{"formula": "otherwise adsorbate-free Si(001)-2×1 at +1.5% in-plane strain", "case": "reaction H* + H* → H2(g) (recombinative desorption) at neighbouring atoms of two dimers in one row (Si-H and Si-H), periodic surface cell, 2.44 nm²", "xc": "rev-vdW-DF2//r2SCAN+rVV10", "remark": "r2SCAN+rVV10 missed its lab check on barriers; a bare dimer is flat rather than buckled in some state; on this stretched face a flat dimer may be lower", "activation barrier [eV]": 2.01, "reverse barrier (from the adsorbed products) [eV]": 0.12}
{"formula": "α-quartz SiO2(0001) with 9.7 geminal OH groups per nm²", "case": "etch step (*O)SiF3 + HF(g) + H2O(g) → *OH + H2O(g) + SiF4(g) (HF breaking the last Si-O back bond, with H2O as the proton's relay; once the site has reacted with 1 HF), 1.44 nm^2 surface supercell", "xc": "HSE06-D3(BJ)//r2SCAN+rVV10", "remark": "r2SCAN+rVV10 missed its lab check on barriers; a higher saddle may lie on the way", "activation barrier (from an intermediate) [eV]": 1.27, "transition-state energy (relative to the separated reactants) [eV]": -0.17, "reverse barrier (from an intermediate) [eV]": 1.06, "overall barrier (largest rise from any state to a later one, desorption included) [eV]": 1.27}